Computed values

formula  functional  result
rock-salt ThP(100) on c-BN(100)  r²SCAN+rVV10  closest atomic contact across the interface 2.28 angstrom; interfacial dipole energy -3.91 eV
hexagonal Zr(10-11) on monoclinic MnPS₃(001)  r²SCAN+rVV10  closest atomic contact across the interface 2.42 angstrom; interfacial dipole energy -0.673 eV
Fm-3m Ag(100) on Fm-3m SnTe(100)  r²SCAN+rVV10  closest atomic contact across the interface 2.78 angstrom; interfacial dipole energy 0.190 eV
trigonal ZrTe₂(0001) on tetragonal BaTiO₃(100)  r²SCAN+rVV10  closest atomic contact across the interface 3.46 angstrom; interfacial dipole energy 1.80 eV
fcc Al(100) on rhombohedral LaCuO₂(01-12), lattice match 2  r²SCAN+rVV10  closest atomic contact across the interface 1.79 angstrom; interfacial dipole energy 1.74 eV
fcc Ag(100) on orthorhombic BaZnF₄(010), lattice match 2  r²SCAN+rVV10  closest atomic contact across the interface 2.53 angstrom; interfacial dipole energy 0.722 eV
P63/mmc Tm(10-10) on P4/nmm PrOI(001)  r²SCAN+rVV10  closest atomic contact across the interface 3.02 angstrom; interfacial dipole energy 0.428 eV
C2/m Nb2Se(100) on I-42d CuGaS2(101)  r²SCAN+rVV10  closest atomic contact across the interface 2.39 angstrom; interfacial dipole energy -0.932 eV
fcc Ag(111) on emplectite BiCuS₂(001), lattice match 3  r²SCAN+rVV10  closest atomic contact across the interface 2.52 angstrom; interfacial dipole energy -0.0420 eV
tetragonal Sn(110) on hexagonal Pt₂Si₃(0001), lattice match 2  r²SCAN+rVV10  closest atomic contact across the interface 2.71 angstrom
hexagonal NiSb(10-10) on hexagonal BN(0001)  r²SCAN+rVV10  closest atomic contact across the interface 3.46 angstrom; interfacial dipole energy 0.437 eV
fcc Pt(110) on trigonal La₂O₃(0001), lattice match 3  r²SCAN+rVV10  closest atomic contact across the interface 2.07 angstrom; interfacial dipole energy 1.53 eV
orthorhombic Co₂Si(001) on rhombohedral CaPtF₆(11-20)  r²SCAN+rVV10  closest atomic contact across the interface 1.63 angstrom; interfacial dipole energy -1.17 eV
β′-TaRu(101) on cubic CeO₂(110)  r²SCAN+rVV10  closest atomic contact across the interface 2.03 angstrom; interfacial dipole energy 1.35 eV
Pm-3m BaZrO3(100) on I-42d MgGeP2(001)  r²SCAN+rVV10  closest atomic contact across the interface 1.73 angstrom
L12 ThRh₃(110) on tetragonal CuAlS₂(101)  r²SCAN+rVV10  closest atomic contact across the interface 2.21 angstrom; interfacial dipole energy -1.15 eV
fcc Ni(111) on rhombohedral ZnGeO₃(0001)  r²SCAN+rVV10  closest atomic contact across the interface 2.51 angstrom; interfacial dipole energy 0.222 eV
δ-Ni₂Si(100) on β-BaO₂H₂(001)  r²SCAN+rVV10  closest atomic contact across the interface 2.00 angstrom; interfacial dipole energy 3.12 eV
bcc Nb(100) on cubic CaSe(100)  r²SCAN+rVV10  closest atomic contact across the interface 2.74 angstrom; interfacial dipole energy 1.18 eV
cubic CoSi₂(110) on cubic Ge(100)  r²SCAN+rVV10  closest atomic contact across the interface 2.19 angstrom; interfacial dipole energy 0.679 eV
fcc Al(111) on rhombohedral Ag₃AsSe₃(11-20)  r²SCAN+rVV10  closest atomic contact across the interface 2.53 angstrom; interfacial dipole energy -0.557 eV
P63/mmc PdTe(10-11) on P63mc CdSe(10-10)  r²SCAN+rVV10  closest atomic contact across the interface 2.57 angstrom; interfacial dipole energy -0.163 eV
tetragonal Hf₃Ge(110) on cubic SiGe(110)  r²SCAN+rVV10  closest atomic contact across the interface 2.49 angstrom; interfacial dipole energy -0.964 eV
δ-Ni₂Si(100) on orthorhombic SrH₂(100)  r²SCAN+rVV10  closest atomic contact across the interface 1.51 angstrom; interfacial dipole energy 0.902 eV